Q: What does r2SCAN give for Fe5Pt3Ni4 (space group Pm)?
A: The magnetization M is 1.59 μB per atom.

Task: estimate the PBE result for BeMn2S2Se (space group P3m1) (on the lattice of BeZn2S2Se).
Answer: magnetization M 1.59 μB per atom

Q: What does HSE06 give for YVSe2Te2 (space group P-6m2)?
A: The magnetization M is 0.00 μB per atom.

Q: What does PBE give for RuCo11 (space group Pmm2) (-3% biaxial strain in the (001) plane)?
A: The magnetization M is 1.40 μB per atom.

Q: What does PBE give for Hf2TiVN4 (space group P2/m)?
A: The magnetization M is 0.00 μB per atom.

Q: What does SCAN give for Mn6AlBSb (space group P-6) (spins ferromagnetic)?
A: The magnetization M is 1.99 μB per atom.

Q: What does optB88-vdW give for MnPtCo2 (space group Cmm2) (on the lattice of MnFeCo2)?
A: The magnetization M is 1.35 μB per atom.

Task: estimate the PBE result for TiMn2Bi (space group I4/mcm).
Answer: magnetization M 1.33 μB per atom

Q: What does PBE give for VNb2TaO8 (space group P2/m) (+2% uniaxial strain along [100]) (remark: doubtful)?
A: The magnetization M is 0.01 μB per atom.

Task: estimate the PBEsol result for iron(III) niobate (space group Cmcm).
Answer: magnetization M 0.80 μB per atom

Q: What does PBEsol give for LaSb2CoO6 (space group R3) (at 7.5 GPa)?
A: The magnetization M is 0.27 μB per atom.

Task: estimate the LDA result for Ni2AlO4 (space group Fd-3m).
Answer: magnetization M 0.43 μB per atom